Simulation summary

At the r2SCAN+rVV10 level, a wurtzite-type Al0.67Sc0.33N(0001) capacitor with Ti-terminated TiN(111) electrodes at zero bias (8 cation planes thick, ordered alloy with zigzag chains of the rarer cation, rock-salt TiN strained to fit the film, single domain, with Al in place of the metal of the electrode's first plane at its top interface, polarized toward the top interface) (remark: not checked against measurements; the electrode is strained by up to 5.6%) shows a shift of the top interface's electron barrier from the unmodified interface's of -0.14 eV.
According to RPBE on r2SCAN+rVV10 geometries, an MFM capacitor at V = 0 (film: Pca21 Hf0.5Zr0.5O2 (001), both electrodes: Mo (110)) (8 cation planes, ordered alloy film, bcc Mo strained in-plane to the film, monodomain with abrupt interfaces, P from cubic fluorite, top electrode's first atomic layer swapped entirely for Ti, down-polarized (away from the top interface)) (remark: not checked against measurements) has a shift of the top interface's electron barrier from the unmodified interface's of -0.47 eV.
At the PBEsol on r2SCAN+rVV10 geometries level, a short-circuited TiN(111)/Hf0.5Zr0.5O2(001)/TiN(111) capacitor with a polar Pca2_1 film and Ti-terminated electrodes (8 cation planes thick, ordered alloy, rock-salt TiN strained to the film, abrupt single-domain model, polarization relative to cubic fluorite, Nb in place of the metal of the electrode's first plane at the top interface, polarized toward the top interface) (remark: not checked against measurements; the reference film became distorted at an interface) shows a shift of the top interface's electron barrier from the unmodified interface's of 1.28 eV.